Calculated properties

* clean m-HfO2(001), surface Hf atom (bonded to 4 O, and to O of the adsorbate; 0.9 Å below the adsorbate-free surface's top heavy atom) beside intact adsorbed iPrOH, coverage 0.95 per nm²: HSE06 ΔSCF on r2SCAN+rVV10 geometries (remark: its lab check passed, but had no case like this; the surface is metastable, as it has a lower form; at best metastable, as a reacted form is lower; a bond of the surface opens; less sure for a transition metal in a compound) Hf 4f7/2 CLS relative to the substrate component 0.28 eV
* hydroxylated wurtzite ZnO(10-10) with 3.0 terminal OH, 3.0 bridging OH and 3.0 H2O per nm², Hf atom (in C9H24HfN3; bonded to 3 N, and to 2 O of the surface) of the adsorbed product of the step O-H* + Hf(NEtMe)4 → O-Hf(NEtMe)3* + HNEtMe, coverage 0.75 per nm²: HSE06 ΔSCF on r2SCAN+rVV10 geometries (remark: not checked against measurements; the product may have lower forms; less sure for a transition metal in a compound) Hf 4f7/2 binding energy shift relative to Hf bonded to 4 N in gas-phase Hf(NEtMe)4 -0.19 eV
* amorphous Ta2O5 bearing 4.7 OH groups per square nanometer, Hf atom (bonded to 4 Cl, and to 2 O of the surface) of intact adsorbed HfCl4, coverage 0.79 per nm²: PBEsol ΔSCF on r2SCAN+rVV10 geometries (remark: not checked against measurements; one small patch, and a learned potential made the glass; the surface is metastable, as it has a lower form; less sure for a transition metal in a compound) shift in Hf 4f7/2 core ionisation energy relative to hafnium attached to 4 Cl in HfCl4 gas -2.54 eV
* adsorbate-free β-Ga2O3(010), Hf atom (bonded to 4 N, and to 2 O of the surface) of intact adsorbed Hf(NMe2)4, coverage 0.73 per nm²: PBEsol ΔSCF on r2SCAN+rVV10 geometries (remark: not checked against measurements; the surface is metastable, as it has a lower form; partly dissociated, with a bond stretched by over 18%; a bond of the surface opens; less sure for a transition metal in a compound) Hf 4f7/2 binding energy shift relative to Hf bonded to 4 N in gas-phase Hf(NMe2)4 2.02 eV
* hydroxylated monoclinic ZrO2(001) surface (7.5 bridging OH/nm²), Hf atom (in C8H26HfN4; bonded to 4 N, and to 2 O of the surface) of reacted Hf(NMe2)4 (turned into C8H26HfN4 (with H2 from the slab, on O)), coverage 0.93 per nm²: PBEsol ΔSCF on r2SCAN+rVV10 geometries (remark: not checked against measurements; other products may be lower; less sure for a transition metal in a compound) Hf 4f7/2 binding energy shift relative to Hf bonded to 4 N in gas-phase Hf(NMe2)4 0.56 eV
* bare Si0.5Ge0.5(100) in the p(2×2) buckled-dimer reconstruction, Hf atom (bonded to 4 N, and to 2 Ge of the surface) of intact adsorbed Hf(NMe2)4, coverage 0.82 per nm²: PBEsol ΔSCF on r2SCAN+rVV10 geometries (remark: not checked against measurements; one random arrangement of the alloy; a bond of the surface opens; less sure, as electrons probably drifted into a level that the hole pulls down; less sure for a transition metal in a compound) Hf 4f7/2 binding energy shift relative to Hf bonded to 4 N in gas-phase Hf(NMe2)4 0.51 eV
* fluorinated anatase TiO2(101), with 5.2 terminal F and 5.2 bridging F per nm², Hf atom (bonded to 4 Cl, and to F of the surface) of intact adsorbed HfCl4, coverage 0.86 per nm²: r2SCAN ΔSCF on r2SCAN+rVV10 geometries (remark: not checked against measurements; less sure for a transition metal in a compound) shift in Hf 4f7/2 core ionisation energy relative to hafnium attached to 4 Cl in HfCl4 gas -1.37 eV, initial-state component of the Hf 4f7/2 binding energy shift with respect to Hf coordinated by 4 Cl atoms in gaseous HfCl4 -0.38 eV, final-state term of ΔBE(Hf 4f7/2) vs. gas-phase HfCl4 (reference Hf bonded to 4 Cl) -0.99 eV
* TiN(111), with a full layer of NH in the places of the next N, Hf atom (bonded to 4 Cl, and to 2 N of the surface) of intact adsorbed HfCl4, coverage 1.08 per nm²: RPBE ΔSCF on r2SCAN+rVV10 geometries (remark: not checked against measurements; an idealized termination; less sure for a transition metal in a compound) E_B(Hf 4f7/2) + Φ(adsorbate-free surface) − E_B(Hf 4f7/2 of Hf bonded to 4 Cl in gas-phase HfCl4) -5.16 eV